Relaxed structures from a DFT study of interstitial Ni at the perfect basal screw dislocation in GaN (P63mc)

They can include metastable forms and reference structures, such as a clean host or a free molecule. Learned potentials proposed many of the starting structures, and made any amorphous part.

The defect in the perfect supercell (Ga288N288Ni, charge +1, net moment 1 μB), relaxed in r2SCAN:
577
Lattice="16.5425 -15.5511 0 16.5425 15.5511 0 0 0 12.7345" pbc="T T T"
N 18.379 -13.585 0.006
Ga 14.698 -12.948 0.009
N 14.705 -11.001 0.007
N 20.218 -10.999 0.005
Ga 12.866 -10.365 0.006
Ga 18.38 -10.359 0.006
N 12.868 -8.414 0.005
N 18.38 -8.41 0.005
N 23.892 -8.411 0.005
Ga 9.199 -7.782 0.007
Ga 14.706 -7.773 0.006
Ga 20.218 -7.77 0.005
N 9.202 -5.827 0.008
N 14.707 -5.821 0.005
N 20.218 -5.819 0.005
N 25.729 -5.822 0.006
Ga 7.371 -5.193 0.013
Ga 12.871 -5.184 0.006
Ga 18.38 -5.181 0.005
Ga 23.891 -5.182 0.005
N 7.372 -3.235 0.016
N 12.87 -3.231 0.006
N 18.38 -3.229 0.005
N 23.89 -3.23 0.005
N 29.389 -3.234 0.009
Ga 9.213 -2.592 0.01
Ga 14.708 -2.592 0.005
Ga 20.217 -2.591 0.005
Ga 25.726 -2.593 0.006
N 3.683 -0.58 0.025
N 9.193 -0.639 0.006
N 14.704 -0.639 0.005
N 20.218 -0.638 0.005
N 25.732 -0.64 0.006
N 31.241 -0.637 0.006
Ga 1.824 0.027 0.015
Ga 7.362 0.009 0.009
Ga 12.868 -0.001 0.005
Ga 18.38 -0.002 0.005
Ga 23.893 -0.002 0.005
Ga 29.397 0.003 0.008
N 7.351 1.957 0.006
N 12.864 1.951 0.005
N 18.38 1.952 0.006
N 23.896 1.951 0.005
N 29.408 1.954 0.006
Ga 3.677 2.606 0.006
Ga 9.193 2.595 0.005
Ga 14.702 2.586 0.006
Ga 20.218 2.586 0.006
Ga 25.734 2.588 0.006
N 9.188 4.546 0.005
N 14.699 4.54 0.006
N 20.219 4.542 0.006
N 25.738 4.541 0.006
Ga 7.353 5.191 0.005
Ga 12.862 5.18 0.006
Ga 18.377 5.168 0.007
Ga 23.9 5.171 0.009
N 12.86 7.134 0.006
N 18.375 7.126 0.008
N 23.904 7.125 0.012
Ga 20.22 7.739 0.014
Ga 9.187 7.777 0.005
Ga 14.695 7.766 0.007
N 14.694 9.724 0.008
N 20.223 9.698 0.019
Ga 18.355 10.296 0.028
Ga 12.853 10.362 0.007
N 18.329 12.309 0.03
Ga 14.668 12.961 0.02
Ga 3.723 -2.468 0.176
N 15.623 -13.595 1.597
Ga 17.457 -12.947 1.601
N 11.95 -11.007 1.598
N 17.461 -11 1.598
Ga 15.623 -10.361 1.598
Ga 21.137 -10.359 1.598
N 10.114 -8.417 1.599
N 15.624 -8.411 1.597
N 21.136 -8.41 1.597
Ga 11.952 -7.777 1.598
Ga 17.462 -7.77 1.597
Ga 22.974 -7.772 1.597
N 6.438 -5.826 1.598
N 11.954 -5.824 1.598
N 17.462 -5.82 1.597
N 22.973 -5.82 1.597
Ga 10.12 -5.187 1.6
Ga 15.626 -5.182 1.597
Ga 21.136 -5.181 1.597
Ga 26.644 -5.185 1.598
N 4.622 -3.236 1.645
N 10.119 -3.233 1.601
N 15.625 -3.23 1.597
N 21.135 -3.229 1.597
N 26.643 -3.232 1.599
Ga 6.467 -2.588 1.611
Ga 11.957 -2.593 1.599
Ga 17.463 -2.591 1.597
Ga 22.972 -2.592 1.597
Ga 28.474 -2.593 1.602
N 0.915 -0.638 1.598
N 6.436 -0.635 1.599
N 11.949 -0.64 1.597
N 17.461 -0.639 1.597
N 22.975 -0.639 1.597
N 28.486 -0.64 1.599
Ga 4.616 0.044 1.628
Ga 10.115 0.001 1.598
Ga 15.624 -0.002 1.597
Ga 21.137 -0.002 1.597
Ga 26.647 -0.001 1.598
Ga 32.155 0.007 1.6
N 4.599 1.977 1.603
N 10.108 1.953 1.597
N 15.621 1.951 1.597
N 21.138 1.951 1.597
N 26.652 1.952 1.598
Ga 6.441 2.607 1.599
Ga 11.947 2.591 1.597
Ga 17.46 2.586 1.598
Ga 22.976 2.585 1.598
Ga 28.488 2.593 1.599
N 11.944 4.543 1.598
N 17.458 4.541 1.599
N 22.978 4.539 1.599
N 6.434 4.553 1.597
Ga 10.107 5.184 1.597
Ga 15.618 5.174 1.598
Ga 21.141 5.17 1.601
Ga 26.654 5.181 1.598
N 10.104 7.136 1.597
N 15.615 7.129 1.598
N 21.143 7.125 1.604
Ga 11.941 7.772 1.598
Ga 17.452 7.751 1.606
Ga 22.981 7.766 1.599
N 11.94 9.726 1.599
N 17.446 9.709 1.615
Ga 21.143 10.35 1.603
Ga 15.607 10.358 1.601
N 15.604 12.316 1.601
Ga 17.424 12.967 1.628
N 18.381 -13.594 3.189
Ga 14.702 -12.956 3.19
N 14.706 -11.005 3.189
N 20.217 -10.997 3.19
Ga 12.867 -10.367 3.189
Ga 18.379 -10.358 3.19
N 12.87 -8.415 3.19
N 18.38 -8.409 3.189
N 23.892 -8.411 3.189
Ga 9.196 -7.78 3.19
Ga 14.707 -7.773 3.19
Ga 20.218 -7.77 3.189
N 9.195 -5.825 3.19
N 14.708 -5.822 3.189
N 20.218 -5.819 3.189
N 25.728 -5.822 3.189
Ga 7.361 -5.19 3.192
Ga 12.872 -5.184 3.19
Ga 18.381 -5.181 3.189
Ga 23.89 -5.182 3.189
N 7.366 -3.234 3.196
N 12.872 -3.232 3.19
N 18.38 -3.229 3.189
N 23.89 -3.23 3.189
N 29.399 -3.233 3.191
Ga 3.674 -2.587 3.219
Ga 9.206 -2.593 3.193
Ga 14.709 -2.592 3.189
Ga 20.217 -2.591 3.189
Ga 25.725 -2.592 3.19
N 3.675 -0.635 3.191
N 9.194 -0.64 3.19
N 14.705 -0.639 3.189
N 20.218 -0.639 3.189
N 25.731 -0.64 3.19
N 31.244 -0.64 3.19
Ga 1.836 0.009 3.193
Ga 7.362 0.005 3.193
Ga 12.869 -0.001 3.189
Ga 18.38 -0.002 3.189
Ga 23.892 -0.002 3.19
Ga 29.403 0.001 3.19
N 7.353 1.955 3.19
N 12.865 1.952 3.189
N 18.38 1.951 3.189
N 23.895 1.951 3.19
N 29.409 1.953 3.189
Ga 3.673 2.609 3.194
Ga 9.193 2.595 3.19
Ga 14.703 2.588 3.189
Ga 20.218 2.586 3.19
Ga 25.732 2.59 3.19
N 9.188 4.546 3.189
N 14.7 4.542 3.19
N 20.218 4.54 3.191
N 25.735 4.543 3.189
Ga 7.352 5.19 3.19
Ga 12.863 5.18 3.189
Ga 18.38 5.173 3.191
Ga 23.897 5.179 3.19
N 12.861 7.134 3.19
N 18.381 7.129 3.192
N 23.899 7.134 3.19
Ga 9.186 7.777 3.189
Ga 14.697 7.769 3.191
Ga 20.219 7.765 3.191
N 14.696 9.724 3.192
N 20.217 9.725 3.191
Ga 12.856 10.363 3.191
Ga 18.379 10.358 3.194
N 18.379 12.318 3.188
Ga 14.686 12.958 3.196
N 15.624 -13.598 4.781
Ga 17.458 -12.952 4.781
N 11.949 -11.007 4.781
N 17.462 -11.003 4.781
Ga 15.623 -10.363 4.781
Ga 21.138 -10.357 4.781
N 10.113 -8.416 4.781
N 15.625 -8.413 4.781
N 21.136 -8.408 4.781
Ga 11.951 -7.777 4.781
Ga 17.462 -7.77 4.781
Ga 22.974 -7.77 4.781
N 6.436 -5.826 4.781
N 11.952 -5.824 4.781
N 17.463 -5.819 4.781
N 22.973 -5.82 4.781
Ga 10.117 -5.187 4.781
Ga 15.626 -5.182 4.781
Ga 21.135 -5.181 4.781
Ga 26.644 -5.185 4.781
N 4.604 -3.237 4.781
N 10.119 -3.234 4.781
N 15.626 -3.23 4.781
N 21.135 -3.229 4.781
N 26.644 -3.232 4.781
Ga 6.444 -2.591 4.781
Ga 11.957 -2.593 4.781
Ga 17.463 -2.591 4.781
Ga 22.971 -2.592 4.781
Ga 28.477 -2.593 4.781
N 0.918 -0.64 4.781
N 6.434 -0.638 4.781
N 11.95 -0.64 4.781
N 17.461 -0.639 4.781
N 22.974 -0.639 4.781
N 28.487 -0.64 4.781
Ga 4.6 0.01 4.781
Ga 10.116 0.001 4.781
Ga 15.624 -0.002 4.781
Ga 21.137 -0.002 4.781
Ga 26.648 0 4.781
Ga 32.161 0.003 4.781
N 4.595 1.959 4.781
N 10.109 1.953 4.781
N 15.622 1.951 4.781
N 21.138 1.951 4.781
N 26.652 1.952 4.781
Ga 6.435 2.6 4.781
Ga 11.948 2.591 4.781
Ga 17.46 2.586 4.781
Ga 22.976 2.588 4.781
Ga 28.489 2.592 4.781
N 6.431 4.549 4.781
N 11.944 4.544 4.781
N 17.458 4.541 4.781
N 22.977 4.543 4.781
Ga 10.107 5.184 4.781
Ga 15.62 5.178 4.781
Ga 21.139 5.177 4.781
Ga 26.654 5.181 4.781
N 10.105 7.136 4.781
N 15.62 7.134 4.781
N 21.139 7.134 4.781
Ga 11.941 7.773 4.781
Ga 17.457 7.767 4.781
Ga 22.979 7.769 4.781
N 11.94 9.726 4.781
N 17.457 9.725 4.781
Ga 15.616 10.361 4.781
Ga 21.142 10.357 4.781
N 15.618 12.317 4.781
Ga 17.45 12.959 4.781
Ga 3.674 -2.587 6.343
N 18.381 -13.594 6.373
Ga 14.702 -12.956 6.371
N 14.706 -11.005 6.372
N 20.217 -10.997 6.371
Ga 12.867 -10.367 6.372
Ga 18.379 -10.358 6.372
N 12.87 -8.415 6.372
N 18.38 -8.409 6.372
N 23.892 -8.411 6.372
Ga 9.196 -7.78 6.372
Ga 14.707 -7.773 6.372
Ga 20.218 -7.77 6.373
N 9.195 -5.825 6.372
N 14.708 -5.822 6.372
N 20.218 -5.819 6.373
N 25.728 -5.822 6.372
Ga 7.361 -5.19 6.37
Ga 12.872 -5.184 6.372
Ga 18.381 -5.181 6.373
Ga 23.89 -5.182 6.372
N 7.366 -3.234 6.365
N 12.872 -3.232 6.372
N 18.38 -3.229 6.373
N 23.89 -3.23 6.372
N 29.399 -3.233 6.371
Ga 9.206 -2.593 6.369
Ga 14.709 -2.592 6.372
Ga 20.217 -2.591 6.373
Ga 25.725 -2.592 6.372
N 3.675 -0.635 6.371
N 9.194 -0.64 6.372
N 14.705 -0.639 6.372
N 20.218 -0.639 6.373
N 25.731 -0.64 6.372
N 31.244 -0.64 6.372
Ga 1.836 0.009 6.369
Ga 7.362 0.005 6.368
Ga 12.869 -0.001 6.372
Ga 18.38 -0.002 6.372
Ga 23.892 -0.002 6.372
Ga 29.403 0.001 6.371
N 7.353 1.955 6.372
N 12.865 1.952 6.372
N 18.38 1.951 6.372
N 23.895 1.951 6.372
N 29.409 1.953 6.372
Ga 3.673 2.609 6.367
Ga 9.193 2.595 6.372
Ga 14.703 2.588 6.372
Ga 20.218 2.586 6.372
Ga 25.732 2.59 6.372
N 9.188 4.546 6.372
N 14.7 4.542 6.371
N 20.218 4.54 6.371
N 25.735 4.543 6.372
Ga 7.352 5.19 6.371
Ga 12.863 5.18 6.372
Ga 18.38 5.173 6.371
Ga 23.897 5.179 6.372
N 12.861 7.134 6.372
N 18.381 7.129 6.369
N 23.899 7.134 6.372
Ga 9.186 7.777 6.372
Ga 14.697 7.769 6.371
Ga 20.219 7.765 6.371
N 14.696 9.724 6.37
N 20.217 9.725 6.371
Ga 12.856 10.363 6.371
Ga 18.379 10.358 6.368
N 18.379 12.318 6.373
Ga 14.686 12.958 6.365
N 4.622 -3.236 7.917
Ga 4.616 0.044 7.934
N 17.446 9.709 7.947
Ga 17.424 12.967 7.933
N 15.623 -13.595 7.965
Ga 17.457 -12.947 7.961
N 11.95 -11.007 7.964
N 17.461 -11 7.963
Ga 15.623 -10.361 7.963
Ga 21.137 -10.359 7.964
N 10.114 -8.417 7.963
N 15.624 -8.411 7.964
N 21.136 -8.41 7.964
Ga 11.952 -7.777 7.963
Ga 17.462 -7.77 7.964
Ga 22.974 -7.772 7.964
N 6.438 -5.826 7.964
N 11.954 -5.824 7.963
N 17.462 -5.819 7.965
N 22.973 -5.82 7.964
Ga 10.12 -5.187 7.961
Ga 15.626 -5.182 7.964
Ga 21.136 -5.181 7.965
Ga 26.644 -5.185 7.963
N 10.119 -3.233 7.96
N 15.625 -3.23 7.965
N 21.135 -3.229 7.965
N 26.643 -3.232 7.963
Ga 6.467 -2.587 7.951
Ga 11.957 -2.593 7.963
Ga 17.463 -2.591 7.965
Ga 22.972 -2.592 7.964
Ga 28.474 -2.593 7.96
N 0.915 -0.638 7.964
N 6.436 -0.635 7.962
N 11.949 -0.64 7.964
N 17.461 -0.639 7.965
N 22.975 -0.639 7.964
N 28.486 -0.64 7.963
Ga 10.115 0.001 7.963
Ga 15.624 -0.002 7.964
Ga 21.137 -0.002 7.964
Ga 26.647 -0.001 7.963
Ga 32.155 0.007 7.962
N 4.599 1.977 7.958
N 10.108 1.953 7.964
N 15.621 1.951 7.964
N 21.138 1.952 7.964
N 26.652 1.952 7.963
Ga 6.441 2.607 7.962
Ga 11.947 2.591 7.964
Ga 17.46 2.586 7.963
Ga 22.976 2.585 7.963
Ga 28.488 2.593 7.963
N 11.944 4.543 7.964
N 17.458 4.541 7.962
N 22.978 4.539 7.962
N 6.434 4.553 7.964
Ga 10.107 5.184 7.964
Ga 15.618 5.174 7.964
Ga 21.141 5.17 7.96
Ga 26.654 5.181 7.963
N 10.104 7.136 7.964
N 15.615 7.129 7.963
N 21.143 7.125 7.958
Ga 11.941 7.772 7.963
Ga 17.452 7.751 7.956
Ga 22.981 7.766 7.963
N 11.94 9.726 7.963
Ga 21.143 10.35 7.959
Ga 15.607 10.358 7.96
N 15.604 12.316 7.96
Ga 3.722 -2.467 9.385
Ga 7.371 -5.193 9.549
N 7.372 -3.235 9.546
N 3.683 -0.58 9.536
Ga 1.824 0.027 9.547
N 23.904 7.125 9.549
Ga 20.22 7.739 9.548
N 20.223 9.698 9.543
Ga 18.354 10.296 9.534
N 18.329 12.309 9.531
Ga 14.668 12.961 9.542
N 18.379 -13.585 9.556
Ga 14.698 -12.948 9.552
N 14.705 -11.001 9.555
N 20.218 -10.999 9.556
Ga 12.866 -10.365 9.556
Ga 18.38 -10.359 9.556
N 12.868 -8.414 9.556
N 18.38 -8.41 9.556
N 23.892 -8.411 9.556
Ga 9.199 -7.782 9.554
Ga 14.706 -7.773 9.556
Ga 20.218 -7.77 9.556
N 9.202 -5.827 9.553
N 14.707 -5.821 9.556
N 20.218 -5.819 9.556
N 25.729 -5.822 9.556
Ga 12.871 -5.184 9.556
Ga 18.38 -5.181 9.556
Ga 23.891 -5.182 9.556
N 12.87 -3.231 9.556
N 18.38 -3.229 9.556
N 23.89 -3.23 9.556
N 29.389 -3.234 9.553
Ga 9.213 -2.592 9.551
Ga 14.708 -2.592 9.556
Ga 20.217 -2.591 9.556
Ga 25.726 -2.593 9.556
N 9.193 -0.639 9.555
N 14.704 -0.639 9.556
N 20.218 -0.638 9.556
N 25.732 -0.64 9.556
N 31.241 -0.637 9.555
Ga 7.362 0.009 9.552
Ga 12.868 -0.001 9.556
Ga 18.38 -0.002 9.556
Ga 23.893 -0.002 9.556
Ga 29.397 0.003 9.554
N 7.351 1.958 9.555
N 12.864 1.951 9.556
N 18.379 1.952 9.556
N 23.896 1.951 9.556
N 29.408 1.954 9.556
Ga 3.677 2.606 9.555
Ga 9.193 2.595 9.556
Ga 14.702 2.586 9.556
Ga 20.218 2.586 9.556
Ga 25.734 2.588 9.556
N 9.188 4.546 9.556
N 14.699 4.54 9.555
N 20.219 4.542 9.555
N 25.738 4.541 9.556
Ga 7.353 5.191 9.556
Ga 12.862 5.18 9.556
Ga 18.377 5.169 9.555
Ga 23.9 5.171 9.553
N 12.86 7.134 9.556
N 18.375 7.126 9.553
Ga 9.187 7.777 9.556
Ga 14.695 7.766 9.555
N 14.694 9.724 9.553
Ga 12.853 10.362 9.554
N 15.617 -13.581 11.148
Ga 17.456 -12.944 11.148
N 11.95 -11.006 11.148
N 17.461 -10.998 11.148
Ga 15.622 -10.361 11.148
Ga 21.138 -10.358 11.148
N 10.113 -8.417 11.148
N 15.624 -8.411 11.148
N 21.136 -8.41 11.148
Ga 11.951 -7.776 11.148
Ga 17.462 -7.771 11.148
Ga 22.974 -7.771 11.148
N 6.479 -5.859 11.148
N 11.953 -5.823 11.148
N 17.462 -5.82 11.148
N 22.973 -5.82 11.148
Ga 10.118 -5.188 11.148
Ga 15.625 -5.182 11.148
Ga 21.136 -5.181 11.148
Ga 26.644 -5.185 11.148
N 4.711 -3.275 11.148
N 10.116 -3.233 11.148
N 15.625 -3.23 11.148
N 21.136 -3.229 11.148
N 26.643 -3.232 11.148
Ga 6.505 -2.582 11.148
Ga 11.956 -2.593 11.148
Ga 17.462 -2.591 11.148
Ga 22.972 -2.592 11.148
Ga 28.476 -2.592 11.148
N 0.901 -0.598 11.148
N 6.44 -0.636 11.148
N 11.948 -0.64 11.148
N 17.461 -0.638 11.148
N 22.975 -0.639 11.148
N 28.487 -0.64 11.148
Ga 4.613 0.019 11.148
Ga 10.114 0.001 11.148
Ga 15.623 -0.002 11.148
Ga 21.137 -0.002 11.148
Ga 26.647 -0.001 11.148
Ga 32.133 0.032 11.148
N 4.596 1.961 11.148
N 10.107 1.953 11.148
N 15.621 1.951 11.148
N 21.138 1.952 11.148
N 26.653 1.951 11.148
Ga 6.438 2.602 11.148
Ga 11.947 2.591 11.148
Ga 17.459 2.585 11.148
Ga 22.977 2.586 11.148
Ga 28.488 2.593 11.148
N 11.944 4.543 11.148
N 17.457 4.541 11.148
N 22.98 4.542 11.148
N 6.432 4.55 11.148
Ga 10.107 5.184 11.148
Ga 15.615 5.171 11.148
Ga 21.14 5.17 11.148
Ga 26.654 5.18 11.148
N 10.105 7.137 11.148
N 15.611 7.125 11.148
N 21.144 7.129 11.148
Ga 17.448 7.742 11.148
Ga 22.998 7.738 11.148
Ga 11.941 7.772 11.148
N 11.941 9.726 11.148
N 17.436 9.699 11.148
Ga 21.198 10.255 11.148
Ga 15.603 10.352 11.148
Ni 19.429 11.97 11.147
N 15.567 12.313 11.148
Ga 17.316 13.047 11.148
